PET-OMat-S (machine-learned potential) run on MgAg3 (I4/mmm), Cd substituting for Mg, 1 in 8 finished: energy of substitution = 0.5 eV
PBEsol run on InAl2P3 (P3m1), sheet, 1 layer (remark: doubtful) finished: E_vac − E_F = 5.5 eV
PBEsol run on Al6Co2RhRu3 (Cmmm, #65) finished: cell volume per atom = 13 Å³/atom
RPBE run on Sn2Si7C (P1), neutral C-on-Sn antisite (site 1 of 2), 30-atom cell finished: calculated gap between the highest occupied and lowest unoccupied levels = 0.047 eV
PBEsol run on Zn3HgCdS5 (R3m, #160), (11-20) face, film thickness 7.8 Å finished: CBM depth below vacuum = 4.2 eV
PBEsol run on InLi (Pm-3m, #221), (110) face, film thickness 4.7 Å finished: surface energy γ = 0.5 J m⁻²
PBEsol run on NaLuS2 (sodium lutetium sulfide) (R-3m, #166), Bi atom occupying a Lu lattice site (Bi_{Lu}), sublattice concentration 1/7 finished: lattice parameter a = 3.880 Å, c = 19.79 Å, ⟨d⟩ from the doped site to its 6 NNs = 2.781 Å, volume change per atom = 1.678 %
HSE06 run on zinc-blende GaN (F-43m), (110) surface, 4.8 Å film finished: valence band maximum below the vacuum level = 6.3 eV; vs experimental value: GaN (P63mc): ionisation energy = 7.5 eV (p-type; sum of electron affinity and band gap)
r²SCAN run on chalcopyrite magnesium silicon arsenide finished: cell volume per atom = 23 Å³/atom
PBE run on SnInAg6 (P4/mmm, #123), Hg atom occupying an In lattice site (Hg_{In}), sublattice concentration 1/4 (remark: doubtful: the k-mesh, or the interpolation on it, may be too coarse) finished: electronic density of states near the Fermi level (within about 0.4 eV) = 0.276 states/eV per atom
MEAM (force field) run on Ni (nickel), (111) face, film thickness 9.9 Å finished: surface energy γ = 1.6 J m⁻²; vs experimental value: Ni (Fm-3m): mean surface energy = 1.9 J/m² (solid-vapour, near melting point)
PBE run on CaFCl (Pmmn), Se substituting for Cl, under +1.2% of biaxial strain in the (100) plane, 25% Se finished: total spin moment per cell = 1 μ_B, largest local magnetic moment (spin contribution) = 0.486 μ_B
r²SCAN run on NbTaLi2O6 (C2, #5) finished: electron effective mass = 1.74 mₑ
PET-OMat-S (machine-learned potential) run on CuNiCo (I4mm, #107) (remark: without LO-TO splitting) finished: highest Γ-point phonon frequency = 263 1/cm
PBE+D3(BJ) run on Ga4Se3S (P3m1, #156), Fe atom occupying a Ga lattice site (Fe_{Ga}) (site 4 of 4), biaxial ε_∥ = +2% on (0001), doping level 1/16 (remark: doubtful) finished: total spin moment per cell = 3 μ_B
PBEsol run on Zr2GaSb (Amm2), (010) surface, 5.8 Å film finished: surface energy γ = 1.9 J m⁻²
rVV10 run on Ni2LaSi (R-3m, #166) (remark: doubtful: it includes the strain energy of another functional's geometry) finished: heat of formation = -0.6 eV atom⁻¹
LDA run on InS (indium monosulfide), two-dimensional (2D) nanosheet finished: valence band maximum below the vacuum level = 6.6 eV
PBE run on TiHfNi2O6 (R3, #146), Cu atom occupying a Ni lattice site (Cu_{Ni}) (site 2 of 2), sublattice concentration 1/8 finished: total spin moment per cell = 15 μ_B, largest local magnetic moment (spin contribution) = 1.576 μ_B
r²SCAN run on 15R-zinc sulfide, Bi atom occupying a S lattice site (Bi_{S}) (site 4 of 5), sublattice concentration 1/20 finished: lattice parameter a = 3.828 Å, c = 47.41 Å, ⟨d⟩ from the doped site to its 4 NNs = 2.596 Å, volume change per atom = 2.438 %
PBE0@PBE run on SnHfS4 (Pc, #7), (010) face, film thickness 6.3 Å finished: calculated band gap E_g = 2.3 eV
vdW-DF2 run on K2HCl (R-3m), (11-20) surface, 6.4 Å film (remark: doubtful: it includes the strain energy of another functional's geometry) finished: surface energy γ = 0.4 J m⁻²
vdW-DF-cx run on Ti2NbAl9 (C2/m), neutral Al vacancy (site 5 of 5), 36-atom cell, from the pure elements (remark: doubtful: it includes the strain energy of another functional's geometry) finished: E_f = 2.7 eV
HSE06@PBE run on BiSbSeTe2 (Pm, #6) finished: calculated direct band gap = 0.213 eV
PBE+D3(BJ) run on trigonal tellurium, substitutional Bi impurity (Bi_{Te}), sublattice concentration 1/27 (remark: doubtful) finished: energy of substitution = -0.2 eV
PBEsol run on ZnHgCdTe3 (Imm2, #44), (100) face, film thickness 9.0 Å finished: CBM depth below vacuum = 4.0 eV
optB88-vdW run on MoNbS2Se2 (P-6m2, #187), neutral Se-site vacancy (V_{Se}), supercell size: 24 atoms, reference: pure elements (remark: doubtful: it includes the strain energy of another functional's geometry) finished: E_f = 2.7 eV
PBEsol run on tetragonal molybdenum dioxide, (001) face, film thickness 6.3 Å (remark: doubtful) finished: largest local magnetic moment (spin contribution) = 0.000 μ_B
vdW-DF-cx run on TiHf3O8 (Fmm2, #42), Bi atom occupying a Hf lattice site (Bi_{Hf}) (8-fold site), sublattice concentration 1/6 (remark: doubtful: the moment doesn't fit the electron count, so bands are partly filled on this k-mesh) finished: calculated widest band gap in the vicinity of the Fermi level = 2.622 eV, calculated gap between the highest occupied and lowest unoccupied levels = 0.000 eV
PBEsol run on Pt2MoSi3 (Pmc21, #26), Pd atom occupying a Pt lattice site (Pd_{Pt}) (5-fold site), 25% Pd-doped finished: lattice parameter a = 3.484 Å, b = 9.140 Å, c = 5.473 Å, ⟨d⟩ from the doped site to its 5 NNs = 2.453 Å, volume change per atom = -0.386 %
LDA run on thortveitite-type indium germanate (C2/m, #12), (110) face, film thickness 5.2 Å finished: calculated direct band gap = 1.615 eV; vs experimental value: bulk In2Ge2O7 (C2/m): band gap = 4.43 eV
PBEsol run on ZnCdTe2 (R3m, #160), (11-20) face, film thickness 9.0 Å (remark: doubtful: it includes the strain energy of another functional's geometry) finished: surface energy γ = 0.3 J m⁻²